Co(0001) bearing 4.8 terrace Br per nm², etch step *CoBr + *Br → CoBr2(g) (the Co is an adatom, and takes Br from the terrace), in-plane supercell area: 0.84 nm2; RPBE//r2SCAN+rVV10 (remark: not checked against measurements; the open-shell product is less sure); reaction energy (to the separated products) 1.64 eV; desorption energy of the gaseous product (from its lowest adsorbed form found) 1.69 eV
reaction RhF6* + Si* → RhF5* + SiF* on Si-terminated MnP-type RhSi(011) (axes b < a < c); rev-vdW-DF2 (remark: this method puts whole depositions too far uphill); reaction energy (each species adsorbed separately) -2.44 eV
the reaction Ti(NH)Br2* → TiNBr2* + H* on N/Ti-terminated TiN(100); rev-vdW-DF2 (remark: this method puts whole depositions too far uphill); reaction energy (each species adsorbed separately) 0.74 eV
ring-opening step cyclo[C(CH$_{2}$CH$_{3}$)(O)CHCHCHCH]* -> CH$_{3}$CH$_{2}$C(O)CHCHCHCH* on the Ir(111) surface; rev-vdW-DF2 (remark: not checked against measurements); reaction energy (each species adsorbed separately) -0.16 eV
the reaction AlHCl* → AlH* + Cl* on Cu(111); optB88-vdW//rev-vdW-DF2 (remark: this method puts whole depositions too far uphill); reaction energy (each species adsorbed separately) 0.39 eV
amorphous MoO$_{3}$ surface bearing 4.1 OH groups per square nanometer, a model of the native oxide on Mo metal, reaction O-H* + Si(nPr)(OMe)3 → O-Si(nPr)(OMe)2* + MeOH (Si(nPr)(OMe)3 = trimethoxy(propyl)silane), 1.46 nm² periodic slab model; optB88-vdW//r2SCAN+rVV10 (remark: not checked against measurements; one patch of a glass that a learned potential made); reaction energy (from the separated reactants to the adsorbed products) -0.93 eV; reaction energy (from the separated reactants to the separated products) -0.56 eV; desorption energy of the gaseous product 0.37 eV
the reaction Al(CH3)Br* → Al(CH3)* + Br* on W(110); r2SCAN+rVV10//rev-vdW-DF2 (remark: this method puts whole depositions too far uphill; a bond is so stretched that an adsorbate may be little more than its pieces); reaction energy (each species adsorbed separately) -0.38 eV
ligand dissociation over Si-terminated CoSi$_{2}$(111) (*Co(CH$_{3}$N(CH$_{3}$)CH$_{2}$CHN(CH$_{3}$)CH$_{3}$) → *Co + *CH$_{3}$N(CH$_{3}$)CH$_{2}$CHN(CH$_{3}$)CH$_{3}$); RPBE//rev-vdW-DF2 (remark: this method puts whole depositions too far uphill); reaction energy (each species adsorbed separately) 0.51 eV